* Sc₄LiAg₃ intermetallic [P4/mmm]: DFT (r2SCAN) V/N 20.2 Å^3/atom
* ZnCu₇ intermetallic [Fm3̄m]: SevenNet-0 (machine-learned potential) V/N 12.1 Å^3/atom
* AlKSe₂O₈ [P3̄m1], pressure: 8 GPa: CHGNet 0.3.0 (machine-learned potential) V/N 13.1 Å^3/atom
* CuTa₂CS₂ [P3m1]: DFT (r2SCAN) V/N 14.6 Å^3/atom